First-principles data

monoclinic Cd₅HgO₆ [C2/m, No. 12], +0.8% biaxial strain in the (001) plane / GGA-PBEsol / density of states within about 0.4 eV of the Fermi energy 0.294 states/eV per atom / elastic strain energy 0.904 meV atom⁻¹ / mean in-plane normal stress in the tension-positive convention 1.412 GPa
orthorhombic BaPbSnO₄ [Cmc2₁, No. 36] / HSE06 hybrid DFT / volume 16.2 A^3/atom
rhombohedral ScPdCu₃Ni [R3m, No. 160], +1% biaxial strain in the (0001) plane / DFT-LDA / density of states within about 0.2 eV of the Fermi energy 0.441 states/eV per atom
YTaN2O [Pmc21], at 5 GPa / HSE06 hybrid DFT / d_max from N to its first coordination shell 2.074 Å / ΔV/V -2.732 %
tetragonal ZrCo₂Ge₃ [I4/mmm, No. 139] / BEEF-vdW / density of states within about 0.4 eV of the Fermi energy 0.633 states/eV per atom
monoclinic Ba₅YC₆ [C2/m, No. 12] / GGA-PBEsol / volume 22.4 A^3/atom
hexagonal Ti₃GeN₂ [P6₃/mmc, No. 194] / GGA-PBEsol / ΔH_f -1.56 eV/atom
orthorhombic Ti₃VMo₄Pd₄ [Amm2, No. 38] / SevenNet-l3i5 (machine-learned potential) / volume 15.6 A^3/atom
monoclinic CaAs₄ [P2₁/c, No. 14] / GGA-PBEsol / hole effective mass (harmonic mean over directions) 0.607 m0 / arithmetic mean of the Voigt and Reuss shear moduli 14.79 GPa / polycrystalline Young's modulus (Hill) 39.58 GPa / Poisson's ratio ν_H in the Hill approximation 0.338 / longitudinal sound velocity v_l (polycrystalline) 3.781 km s⁻¹
trigonal RuCoCu₂Al₆ [P3m1, No. 156] / GGA-PBEsol / density of states within about 0.2 eV of the Fermi energy 0.342 states/eV per atom / arithmetic mean of the Voigt and Reuss shear moduli 78.59 GPa / polycrystalline Young's modulus (Hill) 197.1 GPa / elastic stiffness c11 230.3 GPa / elastic stiffness c12 89.07 GPa / elastic stiffness c13 69.83 GPa
L12 Cu₃Ag / PET-OMat-S (machine-learned potential) / bulk elastic modulus 123 GPa
monoclinic ordered GeSe₀.₂₅Te₀.₇₅ [Pm, No. 6], at 6 GPa / HSE06 hybrid DFT / volume 23.5 A^3/atom
cubic carbon diselenide [Pa3̄, No. 205], at 3 GPa / r2SCAN+D3(BJ) / volume 24.3 A^3/atom
rhombohedral ScNiCr₂O₆ [R3, No. 146], -1.2% uniaxial strain along [11-20] / r2SCAN meta-GGA / calculated band gap E_g 0.00 eV
hexagonal SrNbB₄ [P6/mmm, No. 191] / TM / ΔH_f -0.45 eV/atom
trigonal ordered Cs₀.₅Na₀.₅CdSb [P3̄m1, No. 164] / PET-MAD-S 1.6 (machine-learned potential) / lowest zone-center optical phonon frequency (negative if imaginary) 45.62 cm-1